Computed values

At the HISS level, Cs2Cd2SnTe4 (C2/m) (-3% uniaxial strain along [100]) shows a calculated direct gap Eg,dir of 2.312 eV.
At the DFT (PBEsol) level, BaSr3Ti4O12 (P4/mmm, no. 123) shows a lowest zone-center optical phonon frequency (negative if imaginary) of -113.6 1/cm, an average electronic part of the relative permittivity of 6.413, a directionally averaged long-wavelength refractive index of 2.532 and a double refraction (ne − no) of 0.002.
According to DFT (PBEsol), PtPdCuSn (I-4m2, no. 119) has an average volume per atom of 15.2 Å³/atom.
At the DFT (PBEsol) level, CdZn5S4Se2 (P3m1, no. 156) (at 0.5 GPa) shows an average volume per atom of 21.0 Å³/atom.
At the DFT (PBEsol) level, BaSrAl2Ga2O8 (P-3, no. 147) (+1% biaxial strain in the (0001) plane) (remark: without LO-TO splitting) shows a highest-frequency Γ mode without LO–TO splitting of 895 1/cm.
According to DFT (PBEsol), Hf2AuB2 (Cmmm, no. 65) has a speed of sound (longitudinal, polycrystalline) of 4.654 km/s, a speed of sound (shear waves, polycrystal) of 2.507 km/s and a ΘD (elastic) of 350.4 K.
According to DFT (PBEsol), Nb5Mo3 (P4/mmm, no. 123) (-1% biaxial strain in the (100) plane) has a lowest zone-center optical phonon frequency (negative if imaginary) of 57.05 1/cm.
According to DFT (PBEsol), Ba2GaNbO6 (Fm-3m) (remark: doubtful) has a harmonic average of the effective mass of holes over crystal directions of 1.277 m₀.
At the M08-SO level, KBrI2 (P63/mmc, no. 194) shows a calculated direct gap Eg,dir of 4.607 eV.
At the DFT-LDA level, Zr3Co (Cmcm, no. 63) shows an electronic density of states near the Fermi level (within about 0.2 eV) of 1.228 states/eV per atom.
At the optB88-vdW level, CsLaTe2 (R-3m) shows an average volume per atom of 43.6 Å³/atom.
At the r2SCAN+D3(BJ) level, Sn2HfS3Se3 (P3m1, no. 156) shows an electron effective mass m* of 0.45 m₀.
At the MS2 level, full-Heusler MnFe2Si (+1.2% shear strain between [110] and [001]) shows an electronic density of states near the Fermi level (within about 0.2 eV) of 0.818 states/eV per atom, an avg. Fermi velocity vF of 1.599 10⁵ m/s, a spin polarization around the Fermi energy of 99.93 % and a maximum spin magnetic moment on a single atom of 2.332 μ_B.
According to DFT (PBEsol), Hg2SeTe (P3m1, no. 156) (+1.5% uniaxial strain along [1-100]) has a lowest zone-center optical phonon frequency (negative if imaginary) of 16.88 1/cm.
According to r2SCAN meta-GGA, SrPd (R-3m, no. 166) has an electronic density of states near the Fermi level (within about 0.2 eV) of 0.704 states/eV per atom.
At the PET-OMat-S (machine-learned potential) level, Sc2Se3 (P21/m) shows a ΔHf of -1.68 eV per atom.
According to GW (G0W0 from HSE06), NaTlZnS2 (C2/m) (on the lattice of NaTlCdS2) has a calculated band gap of 2.58 eV.
At the r2SCAN meta-GGA level, MgCd4Se5 (R3m, no. 160) shows an average volume per atom of 28.3 Å³/atom.
According to r2SCAN meta-GGA, MgYSn2 (I4/mmm, no. 139) has a ρ(300 K) of 21.6 μΩ-cm.
According to DFT (PBEsol), Hf3Sb (Pm-3m) has a calculated band gap of 0.00 eV.
At the PBEsol+D3(BJ) level, Ag2GaBSSe3 (P1, no. 1) shows an average volume per atom of 19.8 Å³/atom.
According to PET-MAD-S 1.6+D3(BJ) (machine-learned potential), InAlSeS (P3m1, no. 156) has an average volume per atom of 24.9 Å³/atom.
According to r2SCAN+rVV10, Sr4SeTeS2 (Cmmm) has an average volume per atom of 30.5 Å³/atom.
According to r2SCAN meta-GGA, NbNi2Ag (P4/mmm, no. 123) has a ΔHf of 0.06 eV per atom.